1. the gas-phase reaction RuCl3 + SiH4 → RuHCl2 + SiH3Cl: transition-state theory on r2SCAN-D4//PBE0-D3(BJ) (remark: not checked against measurements; the reactants first form a complex; oxidative addition wasn't searched) log10 of the rate per molecule in s⁻¹ under 100 Pa of the co-reactant (200 °C) 6.0, log10 of the rate per molecule in s⁻¹ under 100 Pa of the co-reactant (300 °C) 5.5, log10 of the rate per molecule in s⁻¹ under 100 Pa of the co-reactant (400 °C) 5.1
2. the gas-phase reaction SiH(NMe2)3 + H2O → SiH(NMe2)2(OH) + HNMe2: transition-state theory on r2SCAN-D4//PBE0-D3(BJ) (remark: not checked against measurements; the barrier from the reactants' complex may be much higher) log10 of the rate per molecule in s⁻¹ under 100 Pa of the co-reactant (200 °C) -4.5, log10 of the rate per molecule in s⁻¹ under 100 Pa of the co-reactant (300 °C) -3.4, log10 of the rate per molecule in s⁻¹ under 100 Pa of the co-reactant (400 °C) -2.6
3. gas-phase reaction InCl3 + HF → InFCl2 + HCl: transition-state theory on ωB97M-V (remark: not checked against measurements; the saddle lies below the separated products; the barrier from the reactants' complex may be much higher) log10 of the rate per molecule in s⁻¹ under 100 Pa of the co-reactant (200 °C) 1.7, log10 of the rate per molecule in s⁻¹ under 100 Pa of the co-reactant (300 °C) 2.6, log10 of the rate per molecule in s⁻¹ under 100 Pa of the co-reactant (400 °C) 2.7
4. gas-phase reaction VH4 + NH3 → VH3(NH2) + H2: transition-state theory on PBE0-D3(BJ) (remark: not checked against measurements; the reactants first form a complex; the barrier from the reactants' complex may be much higher; at the collision or kT/h limit) log10 of the rate per molecule in s⁻¹ under 100 Pa of the co-reactant (300 °C) 7.0, log10 of the rate per molecule in s⁻¹ under 100 Pa of the co-reactant (400 °C) 6.9
5. the gas-phase reaction Si(nPr)Cl3 + H2O → SiCl3(OH) + C3H8: transition-state theory on CCSD(T)//PBE0-D3(BJ) (remark: not checked against measurements; the barrier from the reactants' complex may be much higher) log10 of the rate per molecule in s⁻¹ under 100 Pa of the co-reactant (200 °C) -20.0, log10 of the rate per molecule in s⁻¹ under 100 Pa of the co-reactant (300 °C) -16.1, log10 of the rate per molecule in s⁻¹ under 100 Pa of the co-reactant (400 °C) -13.3
6. gas-phase reaction Mg(EtCp)2 + HF → Mg(EtCp)F + EtCpH: transition-state theory on ωB97M(2)//PBE0-D3(BJ) (remark: not checked against measurements; the reactants first form a complex; the barrier from the reactants' complex may be much higher) log10 of the rate per molecule in s⁻¹ under 100 Pa of the co-reactant (200 °C) 5.5, log10 of the rate per molecule in s⁻¹ under 100 Pa of the co-reactant (300 °C) 5.1, log10 of the rate per molecule in s⁻¹ under 100 Pa of the co-reactant (400 °C) 4.8
7. gas-phase reaction Sb(NEtMe)3 + H2O → Sb(NEtMe)2(OH) + HNEtMe: transition-state theory on r2SCAN-D4//PBE0-D3(BJ) (remark: not checked against measurements; the barrier from the reactants' complex may be much higher) log10 of the rate per molecule in s⁻¹ under 100 Pa of the co-reactant (200 °C) 0.9, log10 of the rate per molecule in s⁻¹ under 100 Pa of the co-reactant (300 °C) 1.1, log10 of the rate per molecule in s⁻¹ under 100 Pa of the co-reactant (400 °C) 1.3
8. gas-phase reaction RuCpEt(CO)2 + H2 → RuCpH(CO)2 + C2H6: transition-state theory on ωB97M(2)//PBE0-D3(BJ) (remark: not checked against measurements; oxidative addition wasn't searched) log10 of the rate per molecule in s⁻¹ under 100 Pa of the co-reactant (200 °C) -19.0, log10 of the rate per molecule in s⁻¹ under 100 Pa of the co-reactant (300 °C) -14.9, log10 of the rate per molecule in s⁻¹ under 100 Pa of the co-reactant (400 °C) -12.1
9. gas-phase reaction Ti(OEt)4 + HF → TiF(OEt)3 + EtOH: transition-state theory on r2SCAN-D4//PBE0-D3(BJ) (remark: not checked against measurements; the reactants first form a complex; the barrier from the reactants' complex may be much higher) log10 of the rate per molecule in s⁻¹ under 100 Pa of the co-reactant (200 °C) 6.2, log10 of the rate per molecule in s⁻¹ under 100 Pa of the co-reactant (300 °C) 5.5, log10 of the rate per molecule in s⁻¹ under 100 Pa of the co-reactant (400 °C) 5.0
10. gas-phase reaction SiEt4 + H2S → SiEt3(SH) + C2H6: transition-state theory on ωB97M-V//PBE0-D3(BJ) (remark: not checked against measurements; the barrier from the reactants' complex may be much higher) log10 of the rate per molecule in s⁻¹ under 100 Pa of the co-reactant (200 °C) -20.6, log10 of the rate per molecule in s⁻¹ under 100 Pa of the co-reactant (300 °C) -16.5, log10 of the rate per molecule in s⁻¹ under 100 Pa of the co-reactant (400 °C) -13.6
11. the gas-phase reaction Bi(OEt)3 + NH3 → Bi(NH2)(OEt)2 + EtOH: transition-state theory on ωB97M(2)//PBE0-D3(BJ) (remark: not checked against measurements; the saddle lies below the separated products; the barrier from the reactants' complex may be much higher) log10 of the rate per molecule in s⁻¹ under 100 Pa of the co-reactant (200 °C) -2.7, log10 of the rate per molecule in s⁻¹ under 100 Pa of the co-reactant (300 °C) -1.9, log10 of the rate per molecule in s⁻¹ under 100 Pa of the co-reactant (400 °C) -1.4
12. gas-phase reaction Se(NEt2)2 + NH3 → Se(NH2)(NEt2) + HNEt2: transition-state theory on r2SCAN-D4//ωB97M-V (remark: not checked against measurements; the barrier from the reactants' complex may be much higher) log10 of the rate per molecule in s⁻¹ under 100 Pa of the co-reactant (200 °C) -11.2, log10 of the rate per molecule in s⁻¹ under 100 Pa of the co-reactant (300 °C) -8.9, log10 of the rate per molecule in s⁻¹ under 100 Pa of the co-reactant (400 °C) -7.3
13. gas-phase reaction Ga(NEt2)3 + HF → GaF(NEt2)2 + HNEt2: transition-state theory on ωB97M-V//PBE0-D3(BJ) (remark: not checked against measurements; the reactants first form a complex; the barrier from the reactants' complex may be much higher) log10 of the rate per molecule in s⁻¹ under 100 Pa of the co-reactant (300 °C) 6.6, log10 of the rate per molecule in s⁻¹ under 100 Pa of the co-reactant (400 °C) 5.9
14. gas-phase reaction TiI4 + HF → TiFI3 + HI: transition-state theory on ωB97M(2)//PBE0-D3(BJ) (remark: not checked against measurements; the barrier from the reactants' complex may be much higher) log10 of the rate per molecule in s⁻¹ under 100 Pa of the co-reactant (200 °C) -2.1, log10 of the rate per molecule in s⁻¹ under 100 Pa of the co-reactant (300 °C) -1.1, log10 of the rate per molecule in s⁻¹ under 100 Pa of the co-reactant (400 °C) -0.3
15. gas-phase reaction Rh(OAc)3 + H2 → RhH(OAc)2 + AcOH: transition-state theory on CCSD(T)//PBE0-D3(BJ) (remark: not checked against measurements; oxidative addition wasn't searched) log10 of the rate per molecule in s⁻¹ under 100 Pa of the co-reactant (200 °C) -3.8, log10 of the rate per molecule in s⁻¹ under 100 Pa of the co-reactant (300 °C) -2.3, log10 of the rate per molecule in s⁻¹ under 100 Pa of the co-reactant (400 °C) -1.2
16. the gas-phase reaction BiPh3 + NH3 → BiPh2(NH2) + C6H6: transition-state theory on CCSD(T)//PBE0-D3(BJ) (remark: not checked against measurements; the barrier from the reactants' complex may be much higher) log10 of the rate per molecule in s⁻¹ under 100 Pa of the co-reactant (200 °C) -15.9, log10 of the rate per molecule in s⁻¹ under 100 Pa of the co-reactant (300 °C) -12.7, log10 of the rate per molecule in s⁻¹ under 100 Pa of the co-reactant (400 °C) -10.4
17. gas-phase reaction Ge(OtBu)4 + HF → GeF(OtBu)3 + tBuOH: transition-state theory on ωB97M-V//PBE0-D3(BJ) (remark: not checked against measurements; the barrier from the reactants' complex may be much higher) log10 of the rate per molecule in s⁻¹ under 100 Pa of the co-reactant (200 °C) -1.8, log10 of the rate per molecule in s⁻¹ under 100 Pa of the co-reactant (300 °C) -1.0, log10 of the rate per molecule in s⁻¹ under 100 Pa of the co-reactant (400 °C) -0.4
18. gas-phase reaction ReO3Me + NH3 → ReO3(NH2) + CH4: transition-state theory on ωB97M(2)//PBE0-D3(BJ) (remark: not checked against measurements; the barrier from the reactants' complex may be much higher) log10 of the rate per molecule in s⁻¹ under 100 Pa of the co-reactant (200 °C) -15.7, log10 of the rate per molecule in s⁻¹ under 100 Pa of the co-reactant (300 °C) -12.4, log10 of the rate per molecule in s⁻¹ under 100 Pa of the co-reactant (400 °C) -10.1
19. the gas-phase reaction MoO2(iPr-amd)2 + NH3 → MoO2(NH2)(iPr-amd) + HiPr-amd, iPr-amd: N,N'-diisopropylacetamidinato: transition-state theory on PBE0-D3(BJ) (remark: not checked against measurements; the barrier from the reactants' complex may be much higher) log10 of the rate per molecule in s⁻¹ under 100 Pa of the co-reactant (200 °C) -5.3, log10 of the rate per molecule in s⁻¹ under 100 Pa of the co-reactant (300 °C) -4.1, log10 of the rate per molecule in s⁻¹ under 100 Pa of the co-reactant (400 °C) -3.2
20. gas-phase reaction SeBr2 + H2O → SeBr(OH) + HBr: transition-state theory on r2SCAN-D4//PBE0-D3(BJ) (remark: not checked against measurements; the barrier from the reactants' complex may be much higher) log10 of the rate per molecule in s⁻¹ under 100 Pa of the co-reactant (200 °C) -5.8, log10 of the rate per molecule in s⁻¹ under 100 Pa of the co-reactant (300 °C) -4.3, log10 of the rate per molecule in s⁻¹ under 100 Pa of the co-reactant (400 °C) -3.3
21. gas-phase reaction Sb(NEt2)3 + H2O → Sb(NEt2)2(OH) + HNEt2: transition-state theory on ωB97M(2)//PBE0-D3(BJ) (remark: not checked against measurements; the barrier from the reactants' complex may be much higher) log10 of the rate per molecule in s⁻¹ under 100 Pa of the co-reactant (200 °C) -1.0, log10 of the rate per molecule in s⁻¹ under 100 Pa of the co-reactant (300 °C) -0.4, log10 of the rate per molecule in s⁻¹ under 100 Pa of the co-reactant (400 °C) 0.0
22. gas-phase reaction Hf(NMe2)4 + H2O → Hf(NMe2)3(OH) + HNMe2: transition-state theory on CCSD(T)//PBE0-D3(BJ) (remark: not checked against measurements; the reactants first form a complex; the barrier from the reactants' complex may be much higher) log10 of the rate per molecule in s⁻¹ under 100 Pa of the co-reactant (200 °C) 4.4, log10 of the rate per molecule in s⁻¹ under 100 Pa of the co-reactant (300 °C) 4.0, log10 of the rate per molecule in s⁻¹ under 100 Pa of the co-reactant (400 °C) 3.7
23. gas-phase reaction Ru(EtCp)Et(CO)2 + NH3 → Ru(EtCp)(NH2)(CO)2 + C2H6: transition-state theory on CCSD(T)//PBE0-D3(BJ) (remark: not checked against measurements; the barrier from the reactants' complex may be much higher) log10 of the rate per molecule in s⁻¹ under 100 Pa of the co-reactant (200 °C) -24.7, log10 of the rate per molecule in s⁻¹ under 100 Pa of the co-reactant (300 °C) -19.9, log10 of the rate per molecule in s⁻¹ under 100 Pa of the co-reactant (400 °C) -16.5
24. gas-phase reaction VMe4 + H2O → VMe3(OH) + CH4: transition-state theory on r2SCAN-D4//PBE0-D3(BJ) (remark: not checked against measurements; the barrier from the reactants' complex may be much higher) log10 of the rate per molecule in s⁻¹ under 100 Pa of the co-reactant (200 °C) 0.4, log10 of the rate per molecule in s⁻¹ under 100 Pa of the co-reactant (300 °C) 0.7, log10 of the rate per molecule in s⁻¹ under 100 Pa of the co-reactant (400 °C) 1.0
25. gas-phase reaction NbH5 + NH3 → NbH4(NH2) + H2: transition-state theory on ωB97M(2)//ωB97M-V (remark: not checked against measurements; the reactants first form a complex; the barrier from the reactants' complex may be much higher) log10 of the rate per molecule in s⁻¹ under 100 Pa of the co-reactant (400 °C) 6.4
26. gas-phase reaction SiBr4 + H2S → SiBr3(SH) + HBr: transition-state theory on r2SCAN-D4//PBE0-D3(BJ) (remark: not checked against measurements; the barrier from the reactants' complex may be much higher) log10 of the rate per molecule in s⁻¹ under 100 Pa of the co-reactant (200 °C) -11.2, log10 of the rate per molecule in s⁻¹ under 100 Pa of the co-reactant (300 °C) -8.7, log10 of the rate per molecule in s⁻¹ under 100 Pa of the co-reactant (400 °C) -6.9
27. gas-phase reaction InMe2(OiPr) + HF → InMeF(OiPr) + CH4: transition-state theory on CCSD(T)//PBE0-D3(BJ) (remark: not checked against measurements; the barrier from the reactants' complex may be much higher) log10 of the rate per molecule in s⁻¹ under 100 Pa of the co-reactant (200 °C) -1.3, log10 of the rate per molecule in s⁻¹ under 100 Pa of the co-reactant (300 °C) -0.6, log10 of the rate per molecule in s⁻¹ under 100 Pa of the co-reactant (400 °C) -0.1
28. gas-phase reaction AsH3 + H2O → AsH2(OH) + H2: transition-state theory on r2SCAN-D4//PBE0-D3(BJ) (remark: not checked against measurements; the barrier from the reactants' complex may be much higher) log10 of the rate per molecule in s⁻¹ under 100 Pa of the co-reactant (200 °C) -22.0, log10 of the rate per molecule in s⁻¹ under 100 Pa of the co-reactant (300 °C) -17.6, log10 of the rate per molecule in s⁻¹ under 100 Pa of the co-reactant (400 °C) -14.4
29. the gas-phase reaction SiMe3Cl + H2O → SiMe3(OH) + HCl: transition-state theory on CCSD(T)//PBE0-D3(BJ) (remark: not checked against measurements; the barrier from the reactants' complex may be much higher) log10 of the rate per molecule in s⁻¹ under 100 Pa of the co-reactant (200 °C) -9.7, log10 of the rate per molecule in s⁻¹ under 100 Pa of the co-reactant (300 °C) -7.5, log10 of the rate per molecule in s⁻¹ under 100 Pa of the co-reactant (400 °C) -6.0
30. gas-phase reaction Zn(NMe2)2 + NH3 → Zn(NH2)(NMe2) + HNMe2: transition-state theory on ωB97M(2)//PBE0-D3(BJ) (remark: not checked against measurements; the barrier from the reactants' complex may be much higher) log10 of the rate per molecule in s⁻¹ under 100 Pa of the co-reactant (200 °C) 1.7, log10 of the rate per molecule in s⁻¹ under 100 Pa of the co-reactant (300 °C) 1.9, log10 of the rate per molecule in s⁻¹ under 100 Pa of the co-reactant (400 °C) 2.1
31. the gas-phase reaction Ta(NEt2)5 + NH3 → Ta(NH2)(NEt2)4 + HNEt2: transition-state theory on PBE0-D3(BJ) (remark: not checked against measurements; the barrier from the reactants' complex may be much higher) log10 of the rate per molecule in s⁻¹ under 100 Pa of the co-reactant (200 °C) -2.4, log10 of the rate per molecule in s⁻¹ under 100 Pa of the co-reactant (300 °C) -1.7, log10 of the rate per molecule in s⁻¹ under 100 Pa of the co-reactant (400 °C) -1.1
32. gas-phase reaction Ga(acac)3 + HF → GaF(acac)2 + Hacac, acac: acetylacetonato: transition-state theory on PBE0-D3(BJ) (remark: not checked against measurements; the barrier from the reactants' complex may be much higher) log10 of the rate per molecule in s⁻¹ under 100 Pa of the co-reactant (200 °C) -3.9, log10 of the rate per molecule in s⁻¹ under 100 Pa of the co-reactant (300 °C) -2.8, log10 of the rate per molecule in s⁻¹ under 100 Pa of the co-reactant (400 °C) -2.0